OH/NH-terminated β-Si₃N₄(0001) (6.0 and 6.0 nm⁻², respectively), ordered monolayer of the silanetriol C10H7F17O3Si (O-H* + R-Si(OH)3 → O-Si(OH)2R* + H2O, R = 1H,1H,2H,2H-perfluorodecyl), coverage 2 molecules nm⁻², 1 per surface cell
functional: optB88-vdW on rev-vdW-DF2 geometries
remark: this kind of calculation missed its lab check; such changes were mostly too negative; the silanes aren't cross-linked
ΔΦ (vacuum level shift, no band bending): -1.11 eV

otherwise H-covered Si(001) with a (2×1) reconstruction, reaction SiCl3* + H* → SiCl2* + HCl(g) (elimination from an adsorbed fragment; the group's Cl leaves with the other site's H, and its Si atom bonds to that site) at the two atoms of one dimer (Si-SiCl3 and Si-H), 2.36 nm² slab cell
functional: r2SCAN+rVV10
remark: not checked against measurements
Ea: 2.89 eV
reverse barrier from the adsorbed products: 0.78 eV